Calculated properties

We ran Stillinger-Weber (force field) on HgZn5S6 [P3m1] and found that its lowest zone-center optical phonon frequency (negative if imaginary) is 32.80 1/cm. We ran MACE-MPA-0+D3(BJ) (machine-learned potential) on InAlSb2 [P-4m2] (under 4 GPa pressure) and found that its lowest zone-center optical phonon frequency (negative if imaginary) is 40.21 1/cm. We ran GGA-PBEsol on gamma-MoC [P-6m2] and found that its lowest zone-center optical phonon frequency (negative if imaginary) is 550.9 1/cm. When half-Heusler MgNiBi [F-43m] is calculated with r²SCAN, the lowest zone-center optical phonon frequency (negative if imaginary) is 154.2 1/cm. We ran GGA-PBEsol on InGaO3 II and found that its lowest zone-center optical phonon frequency (negative if imaginary) is 82.20 1/cm. We ran GGA-PBEsol on Al5PAs3Sb [R3m] and found that its lowest zone-center optical phonon frequency (negative if imaginary) is 43.10 1/cm. When YScAlN3 [P3m1] is calculated with PET-MAD-S 1.6 (machine-learned potential), the lowest zone-center optical phonon frequency (negative if imaginary) is 151.2 1/cm. We ran r²SCAN on MgZnO2 [C2/m] ([010] axis strained uniaxially by +1%) and found that its lowest zone-center optical phonon frequency (negative if imaginary) is 126.6 1/cm, its one-third of the trace of the high-frequency dielectric tensor is 3.833 and its mean long-wavelength refractive index is 1.958. We ran GGA-PBEsol on GeSiC2 [P3m1] (+1.2% biaxial strain in the (11-20) plane) and found that its lowest zone-center optical phonon frequency (negative if imaginary) is 201.6 1/cm. When hcp Li [P6_3/mmc] is calculated with optB88-vdW, the lowest zone-center optical phonon frequency (negative if imaginary) is 125.7 1/cm. We ran GGA-PBE on hexagonal CdTe [P6_3mc] and found that its lowest zone-center optical phonon frequency (negative if imaginary) is 28.74 1/cm. When B2 TiRu ((110) biaxial strain, ε = -0.8%) is calculated with GGA-PBE, the lowest zone-center optical phonon frequency (negative if imaginary) is 217.4 1/cm. When B2NP [P-6m2] is calculated with rev-vdW-DF2, the lowest zone-center optical phonon frequency (negative if imaginary) is -207.3 1/cm. When Sr2NbZrO6 [P4/mmm] is calculated with MACE-MPA-0 (machine-learned potential), the lowest zone-center optical phonon frequency (negative if imaginary) is -129.2 1/cm. We ran GGA-PBE on hcp Cu [P63/mmc] and found that its lowest zone-center optical phonon frequency (negative if imaginary) is 98.67 1/cm. When Hf2SnO6 [P-3m1] (at 2.5 GPa) is calculated with PET-MAD-S 1.6+D3(BJ) (machine-learned potential), the lowest zone-center optical phonon frequency (negative if imaginary) is 87.44 1/cm. When CsCl-type CoFe ((001) biaxial strain, ε = -3.6%) is calculated with GGA-PBEsol, the lowest zone-center optical phonon frequency (negative if imaginary) is 256.7 1/cm. When Al5P4Bi [I-4] is calculated with GGA-PBEsol, the lowest zone-center optical phonon frequency (negative if imaginary) is 91.86 1/cm. When InGaS2 [P63mc] is calculated with PET-MAD-S 1.6+D3(BJ) (machine-learned potential), the lowest zone-center optical phonon frequency (negative if imaginary) is 23.11 1/cm. When SrGaGeH [P3m1] (-1% biaxial strain in the (10-10) plane) is calculated with GGA-PBEsol, the lowest zone-center optical phonon frequency (negative if imaginary) is 121.4 1/cm. When Li4GeCO6 [C2] is calculated with MACE-MPA-0 (machine-learned potential), the lowest zone-center optical phonon frequency (negative if imaginary) is -78.03 1/cm. When TaVN2 [P3m1] is calculated with PET-OMat-S (machine-learned potential), the lowest zone-center optical phonon frequency (negative if imaginary) is 112.4 1/cm. When NiAgIn4 [I422] is calculated with SevenNet-0 (machine-learned potential), the lowest zone-center optical phonon frequency (negative if imaginary) is 29.58 1/cm. We ran CHGNet 0.3.0 (machine-learned potential) on SnSi3 [R3m] ([0001] axis strained uniaxially by +3%) and found that its lowest zone-center optical phonon frequency (negative if imaginary) is 73.63 1/cm.